Calculated properties

Crystal; System; Theory; Remark; Result
Sn_Ga near the a-HfO₂/a-InGa₃Zn₂O₈ interface; 1.2 Å into the amorphous InGa3Zn2O8 from interface 1; HISS; "one site in one model; one charge is only metastable; includes a wider rearrangement of the stack; the same calculation in HSE06 missed its lab check"; thermodynamic transition level ε(+1/0) relative to the valence band maximum of amorphous InGa₃Zn₂O₈ 5.26 eV
N_O near the a-Al₂O₃/a-InGa₃Zn₂O₈ interface; 1.1 Å into the amorphous InGa3Zn2O8 from interface 1, at a site bonded to 2 Ga + 1 In; TASK; "one site in one model; the glass itself may hold the carrier; includes a wider rearrangement of the stack; not converged with the cell's size; an unsure charge correction; its depth differs with its charge; the same calculation in HSE06 missed its lab check"; "thermodynamic transition level ε(+5/+4) relative to the valence band maximum of amorphous InGa₃Zn₂O₈ 0.53 eV; thermodynamic transition level ε(+4/+3) relative to the valence band maximum of amorphous InGa₃Zn₂O₈ 0.70 eV"